Within GGA-PBE, LaY2LuO6 (space group Cm) (+1.5% biaxial strain in the (100) plane, other dimensions held) is found to have an E_strain of 6.254 meV per atom and a mean biaxial stress (tension positive) of 4.733 GPa.
Fe6Co5Ni (space group Cmmm) (+2% biaxial strain in the (100) plane, other dimensions held) was studied in EAM (force field), where its E_strain equals 10.11 meV per atom and its mean biaxial stress (tension positive) equals 6.864 GPa.
Mg2ZnO3 (space group P-3m1) (+3% uniaxial strain along [0001]) was studied in rigid-ion Morse (force field), where its E_strain equals 7.256 meV per atom and its stress along the uniaxial loading direction (positive for tension) equals 8.388 GPa.
RuCo5 (space group P-3m1, #164) (-2.4% biaxial strain in the (0001) plane) was studied in SevenNet-l3i5 (machine-learned potential), where its E_strain equals 18.78 meV per atom and its mean biaxial stress (tension positive) equals -10.79 GPa.